Task: estimate the r²SCAN result for CoRhAl2 (Fm-3m, No. 225).
Answer: shear modulus μ 102 GPa, elastic modulus 259 GPa, Poisson ratio (ν) 0.27, volumetric mass density 7.19 g/cm^3, bulk modulus under hydrostatic loading 187 GPa and universal elastic anisotropy index 0.51

Q: What does r²SCAN give for La5Cu19P12 (P-62m, No. 189)?
A: The mean Bader atomic volume of lanthanum is 19.9 Å^3, the mean Bader atomic volume of copper is 12.3 Å^3 and the mean Bader atomic volume of phosphorus is 18.6 Å^3.

Task: estimate the r²SCAN result for La3PdN (Pnma, No. 62).
Answer: unscreened plasma frequency 2.35 eV, vF,rms 2.44 ×10⁵ m/s, product of electrical resistivity ρ and carrier mean free path λ 23.2 ×10⁻¹⁶ Ω m², min. plasma freq. 2.12 eV, maximum plasma frequency 2.49 eV and ρλ product along the best axis 21.1 ×10⁻¹⁶ Ω m²

Task: estimate the r²SCAN result for Zr3Ti3GeSi2 (P-62m, No. 189).
Answer: interband ε2 at 3 eV 16 and interband ε2 at 5 eV 8.9

Task: estimate the r²SCAN result for HfZr5Al3 (P63/mcm).
Answer: average volume per atom 20.4 A^3/atom

Q: What does r2SCAN shifted to the HSE06 gap give for NaSi2BO6 (C2/c, No. 15)?
A: The index of refraction for b-polarized light (589 nm) is 1.55, the principal index of refraction at λ = 589 nm with vibration direction 21° from c is 1.55 and the RI at 589 nm (vibration direction 51° from a) is 1.56.

Task: estimate the r2SCAN+U result for orthorhombic CuGeO3.
Answer: magnetization M 0.00 Bohr magnetons per atom

Q: What does r2SCAN+rVV10 shifted to the HSE06 gap give for K2Li2PaSe4 (C2/m, No. 12)?
A: The principal index of refraction at λ = 589 nm with vibration direction 6° from c is 2.14, the n (λ = 589 nm, E nearly ⊥ bc) is 2.22 and the index of refraction for b-polarized light (589 nm) is 2.24.

Task: estimate the r2SCAN+U result for Ba2PbNpO6 (C2/m, No. 12).
Answer: formation energy -2.82 eV per atom

Q: What does r²SCAN give for ScAuAs2 (P4/nmm, No. 129)?
A: The average volume per atom is 18.7 A^3/atom.

Q: What does r2SCAN+U give for alpha-CoV2O6?
A: The effective hole mass parallel to b is 7.8 m_e, the hole mass 34° off the a-axis is 17 m_e and the hole effective mass at 34° from the normal to the ab plane is 33 m_e.

Q: What does r²SCAN give for Sr3Ag4Al2 (C2/m, No. 12)?
A: The bulk modulus K is 41 GPa.

Task: estimate the r²SCAN result for La3PtCu (C2/m, No. 12).
Answer: La 5d orbital occupancy per atom 2.2, band center ε_5d − EF of occupied La states -1.68 eV, La 4f orbital occupancy per atom 0.1, band center ε_4f − EF of occupied La states -1.80 eV, Pt 5d orbital occupancy per atom 8.9 and band center ε_5d − EF of occupied Pt states -3.54 eV

Task: estimate the r2SCAN+rVV10 result for NaPbCl3 (Cmcm).
Answer: formation energy -1.67 eV per atom

Task: estimate the r²SCAN result for LaRh2Sb (Pnma, No. 62).
Answer: unscreened intraband plasma energy 2.64 eV, minimum unscreened plasma energy over polarizations 1.78 eV, first (lowest) plasmon energy 12.49 eV, fraction of incident sunlight absorbed by an opaque specimen 47 %, daylight transmission at 10 nm thickness 25 % and hyperbolic bandwidth 0.00 eV

Q: What does r²SCAN give for SrCa3Au (P21/m, No. 11)?
A: The real dielectric function ε1(633 nm) is -8.3 and the imaginary part of the dielectric function at 633 nm is 5.9.

Q: What does r2SCAN+rVV10 give for Hg2Ga2Br7 (Cm, No. 8)?
A: The first-neighbor distance r(Ga–Br) is 2.28 angstrom and the Hg–Hg nearest-neighbor distance is 2.76 angstrom.

Q: What does r2SCAN+rVV10 give for Rb3Pr2AcTe6 (C2/m, No. 12)?
A: The m*_DOS (electrons) is 1.2 m_e, the effective density of states at the conduction band edge at room temperature is 3.4e+19 cm⁻³, the spacing of the two lowest CBs is 0.24 eV, the hole effective mass is 0.66 m_e, the hole density-of-states effective mass is 1.2 m_e and the VB effective density of states at room temperature is 3.4e+19 cm⁻³.

Task: estimate the r²SCAN result for Y8Ni2Ru (C2/m).
Answer: average net Bader charge per Y atom 1.10 e, average net Bader charge per Ni atom -2.67 e and average net Bader charge per Ru atom -3.42 e

Q: What does r²SCAN give for Cu7Ag (C2/m)?
A: The interband ε2 at 0.5 eV is 12, the interband ε2 at 0.75 eV is 3.2, the interband ε2 at 1 eV is 1.4, the interband ε2 at 1.25 eV is 0.73, the interband ε2 at 1.5 eV is 0.54 and the interband ε2 at 2 eV is 7.0.

Task: estimate the r²SCAN result for La4Ag2N (P21/m, No. 11).
Answer: La 5d orbital occupancy per atom 2.0, band center ε_5d − EF of occupied La states -1.69 eV, La 4f orbital occupancy per atom 0.1, band center ε_4f − EF of occupied La states -2.08 eV, Ag 4d orbital occupancy per atom 9.7 and band center ε_4d − EF of occupied Ag states -5.17 eV

Task: estimate the r²SCAN result for PtSbSe (P213, No. 198).
Answer: elastic constant C11 171 GPa, elastic constant C12 75.3 GPa and elastic constant C44 36.0 GPa

Task: estimate the r2SCAN+rVV10 result for Rb3AcPu2Te6 (C2/m).
Answer: magnetization M 0.83 Bohr magnetons per atom

Task: estimate the HSE06 result for KLiWBr6 (P-31c, No. 163).
Answer: calculated direct band gap 1.25 eV

Task: estimate the r²SCAN result for LaPd8Al4 (I4/mmm, No. 139).
Answer: absolute value of eQV_zz/h at the aluminum nucleus 6.42 MHz and highest nuclear quadrupole resonance frequency of aluminum 1.93 MHz

Task: estimate the r²SCAN result for YZr7 (Fm-3m, No. 225).
Answer: Vzz(Y) 0.00 ×10²¹ V/m²

Task: estimate the r²SCAN result for Ba5Au2In (I4/mcm, No. 140).
Answer: DOS at EF 0.87 per eV per atom

Task: estimate the r²SCAN result for BaLaZn4 (Imm2, No. 44).
Answer: interband ε2 at 3 eV 7.0 and interband ε2 at 5 eV 6.3

Task: estimate the r²SCAN result for Cr2MnAl (P4mm, No. 99).
Answer: local magnetic moment on Mn 3.22 Bohr magnetons and local magnetic moment on Al -0.08 Bohr magnetons

Task: estimate the r2SCAN+U result for NiRhO2 (R-3m).
Answer: mean Bader atomic volume of nickel 7.6 Å^3, mean Bader atomic volume of rhodium 15.7 Å^3 and mean Bader atomic volume of oxygen 9.8 Å^3

Task: estimate the r²SCAN result for La4AgAu3 (Pmm2, No. 25).
Answer: La 5d orbital occupancy per atom 2.2, band center ε_5d − EF of occupied La states -2.04 eV, La 4f orbital occupancy per atom 0.2, band center ε_4f − EF of occupied La states -2.06 eV, Ag 4d orbital occupancy per atom 9.7 and band center ε_4d − EF of occupied Ag states -5.33 eV

Task: estimate the HSE06 result for ordered Cr2In0.5Ga0.5N (P-6m2, No. 187).
Answer: calculated band gap 0.00 eV